DFT results

We ran PBEsol at r²SCAN's lattice on interstitial F in α-quartz SiO2 (P3221) (charge 0, C1 symmetry) and found that its bond length F-Si (at the defect) is 1.683 Å.